{"formula": "In5AlSb6", "sg": "Pmm2", "case": "neutral Al_{In} (site 2 of 3), 24 atoms/cell", "xc": "PBEsol", "mean outward NN displacement Δr around the defect [Å]": -0.118, "maximum host-atom displacement [Å]": 0.122}
{"formula": "Sc2ZnO4 spinel", "xc": "MACE-MPA-0 (machine-learned potential)", "volume [Å^3/atom]": 12}